Simulation summary

At the r2SCAN ΔSCF on r2SCAN+rVV10 geometries level, a surface Co atom (bonded to 9 Co, and to O of the adsorbate; 0.1 Å above the adsorbate-free surface's top heavy atom; one of 2 alike) beside the adsorbed product of the step H2O → OH* + H* (H2O dissociates at a bond to H) on pristine Co(0001) (at a coverage of 1.19/nm²) (remark: the product may have lower forms; about the mean of a spin-split line) shows a ΔBE(Co 2p3/2) vs. the substrate peak of -0.08 eV, a Co 2p3/2 BE shift from the substrate line (initial-state part only) of -0.14 eV and a final-state relaxation term in BE(Co 2p3/2) − BE(substrate Co 2p3/2) of 0.06 eV.